First-principles data

Compound	Space group	System	Functional	Remark	Result
Hf2Te	-	(100) film, about 8 Å thick, with Ti for the outermost Hf	HISS	-	largest spin moment on one atom 1.147 μB
Hf2RhAu3	P4mm	neutral Rh-site vacancy, 24-atom supercell, elemental reference states	optB88-vdW	doubtful: it includes the strain energy of another functional's geometry	defect formation energy 1.66 eV
RbNaCuAs	Ama2	-	r2SCAN	-	highest zone-centre vibration of the computed cell 281.2 cm⁻¹
CoPt3Se8	R-3m	Pd-for-Pt substitution, 16.7% Pd-doped	LDA	-	density of states within about 0.4 eV of the Fermi level 0.415 states/eV per atom
CoPt8	I4/mmm	-	OFR2	-	density of states within about 0.4 eV of the Fermi level 1.139 states/eV per atom; spin polarisation near the Fermi level -12.60 %; largest spin moment on one atom 2.143 μB
SnPtTe4	P-1	-	LDA	-	density of states within about 0.4 eV of the Fermi level 0.314 states/eV per atom
Cd3O2S	Cc	-	AM05	doubtful: the gap is so narrow that the bands may be crossed or inverted	theoretical smallest direct gap 0.066 eV
BeZn4S5	I-4m2	(100) face, t_film = 5.6 Å	HSE06	-	electron affinity 3.57 eV
Na2Fe2OSe2	I4/mmm	(100) surface, 10.0 Å film	HSE12s	-	density of states within about 0.2 eV of the Fermi level 0.048 states/eV per atom; spin polarisation near the Fermi level -8.26 %; largest spin moment on one atom 3.518 μB
CaInB2O6	R-3	C-for-B substitution, 1/8 substitution	r2SCAN+SOC	-	density of states within about 0.4 eV of the Fermi level 0.389 states/eV per atom
Ag2TeI4	I4/m	-	PBEsol	-	elastic Debye temperature 112.5 K
Y8GaAl2	P-1	neutral Al interstitial, 33-atom cell, from the pure elements	PET-OMat-S (machine-learned potential)	-	defect formation energy -0.01 eV
CoPt2Cu2	R3m	(11-20) face, t_film = 5.3 Å	PBEsol	-	surface energy 2.18 J/m2
ordered Cu2Sn0.5Si0.5SeTe2	Cm	-	AM05	-	volume 25.8 Å³/atom
Hf2ZrRhAu2Al3	Amm2	-	PBEsol	-	density of states within about 0.4 eV of the Fermi level 0.549 states/eV per atom
Mg2Ta2O7	P-1	(010) face, t_film = 5.1 Å	PBEsol	-	ionization energy 6.85 eV
scheelite-type BaMoO4	I41/a	(001) face, t_film = 9.5 Å	HSE06	-	mean distance to the nearest neighbour 1.920 Å; distance between the film's outermost nuclei 8.198 Å; shortest distance between two atoms 1.740 Å
ZrTeHI	-	sheet	HSEsol	doubtful	ionization energy 4.85 eV
Ag3PS4	Pmn21	Bi-for-Ag substitution (site 1 of 2), 1/12 substitution	rev-vdW-DF2	doubtful: it includes the strain energy of another functional's geometry	substitution energy 0.47 eV
Zr5Al2Sb	Fmmm	-	LAK	-	density of states within about 0.4 eV of the Fermi level 1.005 states/eV per atom
ScMoO2	R-3m	(11-20) surface, 6.0 Å film	HSE06	-	theoretical band gap 0.32 eV
rocksalt BaPo	-	-	r2SCAN	-	theoretical band gap 1.83 eV
Pd3Ga	P63/mmc	-	PBEsol	-	density of states within about 0.4 eV of the Fermi level 0.793 states/eV per atom; shear modulus (Hill average) 14.14 GPa; Young's modulus (Hill average) 41.39 GPa; elastic constant C11 221.3 GPa; elastic constant C12 184.1 GPa; elastic constant C13 148.2 GPa
Sc3GeN2	P63/mmc	neutral Sc vacancy (6-fold site), 36-atom cell, from the pure elements	r2SCAN+SOC	doubtful: it includes the strain energy of another functional's geometry	defect formation energy 4.57 eV